Simulation summary

crystal  space group  system  experimental value  functional  calculated band gap [eV]
monoclinic Al5RuCuCo2Pt  Cm, #8  +3% [010] uniaxial strain  -  r2SCAN meta-GGA  0.00
tetragonal GaZnMg4  P4/mmm, #123  -  -  r2SCAN meta-GGA  0.00
Cd8SeTe7  Fmm2  -  -  HSE06 hybrid DFT  1.46
rhombohedral Sc6CSb  R-3, #148  -  -  HSE06 hybrid DFT  0.00
Pt3Ni4Ge4  P3m1  +0.8% uniaxial strain along [0001]  -  r2SCAN meta-GGA  0.00
tetragonal In4AsPSb2  I-4, #82  -  -  LAK  0.59
monoclinic Mo2TiSi3Ge3  C2, #5  -  -  DFT-LDA  0.00
rhombohedral SnSb2Te4  R-3m, #166  -  -  HSEsol  0.46
triclinic C18H12N4  P-1, #2  +3% isotropic strain within the (001) plane  -  DD-r2SCANH  3.40
hexagonal MoTiSeTe3  P-6m2, #187  in the unit cell of NbMoSeTe3  -  HSE06 hybrid DFT  0.00
Gd2Cu2In  P4/mbm  -  -  HSE06 hybrid DFT  0.00
CsAuHgS2  Cmme  -  -  GW (G₀W₀@HSE06)  2.91
rhombohedral Be2Hg2MgTe5  R3m, #160  at 4 GPa  -  HSE06 hybrid DFT  1.52
cubic perovskite barium titanate  -  -  band gap 3.41 eV (thermal gap from high-temperature equilibrium conductivity (above 600 C), conductivity minimum vs PO2)  HSE06 hybrid DFT  3.18
L12 TiIr3  Pm-3m  at 6 GPa  -  HSE06 hybrid DFT  0.00
monoclinic C6H8N2O2  P2_1/c, #14  -1% isotropic strain within the (010) plane  -  r2SCAN0  4.08